DFT results

[DFT (PBEsol)] Hf2Nb2CoNiGe4 in Cm: average DOS within approximately ±0.4 eV of the Fermi level = 0.559 states/eV per atom, formation energy referenced to the C2/m phases of HfNbNiGe2 and HfNbCoGe2 = 2.924 meV per atom
[hybrid DFT (HSE06)] Sc2Te, (100)-oriented film, thickness of about 8 Å, with substitution of the outermost Sc by Al: computed Eg = 0.00 eV